First-principles data

According to r2SCAN molecular dynamics, the recoil ejection of HfBr from the surface of initially bare amorphous HfO2, then modified (O replaced by 2 Br: 0.8 per nm²) (kick along the outward normal to the group HfBr as a whole with ligands that it shared with its neighbours, which has 5 Hf-O and 1 Br-Hf bonds to the surface and whose Hf lies 1.65 Å below the highest atom, 1.19 nm² cell at 0 K, one trajectory after a recoil of 20.77 eV) (remark: a learned potential made the glass) has a rise in potential energy 119.21 fs into the simulation of 10.97 eV, a rise in potential energy 145.34 fs into the simulation of 12.79 eV, a rise in potential energy 172.34 fs into the simulation of 13.05 eV, a rise in potential energy 205.34 fs into the simulation of 13.94 eV, a rise in potential energy 249.28 fs into the simulation of 14.65 eV and a rise in potential energy 291.28 fs into the simulation of 14.91 eV.
At the r2SCAN+rVV10 level, an isolated In adatom on the bare MgO(100) surface (remark: this method missed its lab check on metal adatoms) shows an adsorption energy relative to the free atom (negative = bound) of -0.890 eV.
At the r2SCAN ΔSCF level, a Zr atom (bonded to 7 O at 2.02 to 2.41 Å; 4.0 Å from the defect's centre; 2.7 Å into the orthorhombic Hf0.5Zr0.5O2 from the electrode's outer plane that the polarization points towards) at Cl on O's site (1.6 Å into the orthorhombic Hf0.5Zr0.5O2 from the electrode's outer plane that the polarization points towards) in a stack of TiN(111)/orthorhombic Hf<sub>0.5</sub>Zr<sub>0.5</sub>O<sub>2</sub>/TiN(111) stack (remark: atoms' shifts narrowly missed their lab check; one small model of the interface; includes a wider rearrangement of the stack; atoms move off their sites; the stack's own moments are left out; a final state screened by an electron from the metal, up to 1 eV under the poorly screened one; the oxide's binding energies are probably too high) shows a ΔE<sub>B</sub>(Zr 3d) relative to ZrF<sub>4</sub> vapor (solid referred to the Fermi level, vapor to the vacuum level) of -9.21 eV.
According to r2SCAN with half a core hole, an O atom (neighbours Ga at 1.97 Å (which has 5 O), Zn at 2.06 Å (5 O), In at 2.17 Å (6 O), In at 2.20 Å (5 O)) in amorphous In-Ga-Zn oxide (In:Ga:Zn = 4:2:3) (defect-free, quenched sample 6, 1 eV broadening, energy scale calibrated to ZnO's measured peak) (remark: such values missed their lab check; a learned potential made the glass) has a X-ray absorption onset E<sub>onset</sub> at the O K edge (0.25 Mb criterion) of 531.66 eV, a centre of gravity of the oxygen K-edge X-ray absorption spectrum over 528–548 eV of 539.03 eV, an O K-edge NEXAFS peak position (1st of 3) of 534.1 eV, an energy of the 2nd of 3 maxima in the oxygen K-edge X-ray absorption spectrum of 538.1 eV and an O K-edge XANES peak position (peak 3 of 3) of 540.6 eV.
At the r2SCAN+rVV10 level, a single Ni_ad on bare, dimerized Si(100) (buckled, p(2×2)) (prior to any reaction with the substrate) (remark: this method missed its lab check; may include a change of the surface itself; an atom lies within the surface) shows a −E<sub>ads</sub>, relative to the free atom (positive for stable adsorption) of 5.35 eV.
At the r2SCAN+rVV10 level, the etch step (*Ge)GeF3 + H2O(g) → *GeH + GeF3(OH)(g) (H2O breaking the last Ge-Ge back bond; once the site has reacted with 2 HF) on Ge(111):H (1 H per top Ge) (1.25 nm² surface cell) (remark: its k-points omit Γ, so the gap may be too wide; may include the relief of strain in an etched pit) shows an E<sub>HOMO</sub> of the reacted slab (E<sub>vac</sub> = 0, any gas product removed) of -4.71 eV and a vacuum-referenced energy of the slab's lowest unoccupied state after reaction and desorption of any volatile product of -3.15 eV.
At the DFT-r2SCAN level, an O atom (bonded to 1 In and 2 Ga; to 1 In and 3 Ga without the defect; 2.74 Å from the defect) at interstitial H (charge +1; as a hydroxyl; nearest metals Ga at 2.5 Å, In at 2.6 Å, Ga at 2.6 Å, In at 2.7 Å and In at 2.9 Å) in a-InGaO (In:Ga = 1:2) (remark: not checked against measurements; a learned potential made the glass; without the cell's charged background, about 0.2 eV higher per unit of positive charge; with the core hole its sign may differ) shows an O 1s binding energy shift in the initial-state approximation, relative to the O mean in the pristine film of -0.14 eV and an initial-state oxygen 1s core-electron binding energy minus that of the same atom without the defect of -0.05 eV.
According to ωB97M-V/SMD//B3LYP-D4 with no outer waters, aqueous-phase [Hf(C<sub>3</sub>H<sub>2</sub>O<sub>4</sub>)(OH)(H<sub>2</sub>O)<sub>5</sub>]+ (square antiprismatic, singlet, ligand bound by 2 carboxyl O; ligand, in any protonation state: malonate) has a net atomic charge of hafnium from intrinsic atomic orbitals of 1.76 e, a total IAO charge on the malonate ligand of -1.32 e, an average net charge per water ligand from IAO population analysis of 0.21 e, an OH ligand charge (IAO) of -0.47 e and a highest IAO charge on any H atom of 0.444 e.
According to LAK on r2SCAN geometries, an O atom (bonded to 4 Zn; 2.15 Å from the defect) at an O vacancy (charge +2; the missing O was bonded to 1 Ga and 3 Zn; nearest metals Zn at 2.0 Å, Zn at 2.0 Å, Ga at 2.2 Å, Zn at 2.8 Å and Ga at 3.0 Å) in a-In–Ga–Zn–O with cation ratio In:Ga:Zn = 1:3:6 (remark: such values missed their lab check; a learned potential made the glass; includes a lasting rearrangement of the glass) has a ¹⁷O NMR quadrupolar coupling parameter C_Q of 2.09 MHz.
At the DFT-HSE06 level, Ta on Hf's site near the interface of monoclinic HfO2(001) on amorphous SiO2 (1.0 Å into monoclinic HfO<sub>2</sub> from interface 2, site bonded to 7 O) (remark: one site in one model; shallow levels aren't counted) shows a stable charge q for E<sub>F</sub> at the VBM of monoclinic HfO<sub>2</sub> of 1 e and a most stable charge state with the Fermi level at the conduction-band minimum of monoclinic HfO<sub>2</sub> of -1 e.
At the DD-PBE0 on HSE06 geometries level, the C–Zr complex (C<sub>O</sub>–Zr<sub>Al</sub>) in alpha-Al<sub>2</sub>O<sub>3</sub> (R-3c, no. 167) (charge 0, spin 1/2, about C1 symmetry, nucleus: Zr with 5 O at 2.00 to 2.18 Å and 1 C at 2.04 Å, part of the defect, 2.04 Å from the atom with the most spin) shows a ⁹¹Zr quadrupole coupling constant C<sub>Q</sub> of 19.9 MHz and a net unpaired spin inside the atomic Voronoi polyhedron of 0.081 electrons.
According to ωB97M-V/SMD//B3LYP-D4, Ti silicate Ti-O scission by OH⁻ (Ti(OSiH<sub>3</sub>)<sub>2</sub>(OH)-OSiH<sub>3</sub> cluster, aqueous phase) (hydrolysis reaction, 3 additional explicit waters, etchant concentration 1 mol/L) (remark: this method missed its lab check; includes the metal's uptake of water; the metal may hold too few waters; forms with a further bridge, which can be much lower, were left out) has a G<sub>rel</sub> of the reactant complex (RC) at 25 °C, with the infinitely separated reactants set to zero of -30.9 kJ/mol, a Gibbs energy of activation Δ‡G from separated reactants (titanium–oxygen bond cleavage, T = 25 °C) of -1.0 kJ/mol and a Gibbs free energy of the product complex relative to the separated reactants at 25 °C of -15.4 kJ/mol.
According to r2SCAN-D4/SMD//B3LYP-D4, F⁻ attack on the Si-Si bond of SiH<sub>3</sub>-SiH<sub>3</sub> in aqueous solution (silicon cluster model) (1 M etchant, 4 more waters treated explicitly, associative channel) (remark: this method missed its lab check; no saddle was found, so a constrained structure stands in for it) has a free energy of the second transition state (Si–Si bond breaking) with respect to the isolated reactants at 25 °C of 87.3 kJ/mol and a G(TS3, Si-O forming) − G(separated reactants) at 25 °C of 89.7 kJ/mol.
According to PBEsol on r2SCAN+rVV10 geometries, a shorted capacitor of polar (Pca21) Hf0.5Zr0.5O2 (001) between Ti-ended TiN(111) electrodes (8 cation planes thick, ordered alloy, rock-salt TiN strained to fit the film, abrupt single-domain model, polarization counted from cubic fluorite, polarized from bottom to top, with one added O atom in the bottom electrode, one per 79 Å², neutral cell) (remark: not checked against measurements; an electrode reconstructed; the defect may be spread over several sites; the film became distorted at an interface) has a defect formation energy of the additional O, from O<sub>2</sub> at 0 K, without corrections of -4.55 eV.
At the RPBE//rev-vdW-DF2 level, SiH<sub>3</sub>CH<sub>3</sub>* → SiH<sub>2</sub>CH<sub>3</sub>* + H* on Si-terminated C54-TiSi<sub>2</sub>(111) with 5.9 I/nm² preadsorbed (surface cell area 1.36 nm²) (remark: the surface itself rearranges; the layer has a lower arrangement that the search missed; the layer rearranges into a higher form than its reference, and a lower one may exist) shows a reverse activation barrier from the separately adsorbed products of 0.41 eV.
At the DFT-r2SCAN level, Ge-doped Σ9 (221)[1-10] symmetric tilt grain boundary of fcc Rh (Rh substitutional site, 1.7 Å off the boundary plane, 1 solute/0.87 nm²) (remark: this method missed its lab check) shows a solute binding energy relative to a substitutional site in bulk Rh, negative if bound of -0.16 eV.